formula; space group; method; result; lab value
CsCr3Sb5; Amm2, No. 38; r2SCAN meta-GGA; net moment 0.00 μB per atom; -
alpha-AgSbS2; C2/c, No. 15; r2SCAN+rVV10; energy of formation -0.26 eV per atom; AgSbS2 (phase not stated): formation enthalpy -103 kJ/mol, or -0.267 eV/atom (298 K, EMF)
Ba8Ni; I-4m2, No. 119; r2SCAN meta-GGA; "largest atomic moment 0.16 μB; magnetisation 0.01 T; size of the spin polarisation at Fermi level 10 %; lead of parallel spins over the best other order 78 meV per magnetic atom"; -
RbTlTe2; I4/mcm, No. 140; HSE06 hybrid DFT; calculated least direct gap 1.25 eV; -
Ca5Ni2B4N6; C2, No. 5; DFT (PBE); volume 13.4 Å³ per atom; -
quaternary Heusler TiFeCoSb; -; r2SCAN meta-GGA; calculated band gap 0.00 eV; -
LiSrF3; Pm-3m; r2SCAN0; calculated band gap 10.82 eV; -
La2Hg3Zn; P6/mmm; r2SCAN meta-GGA; energy of formation -0.54 eV per atom; -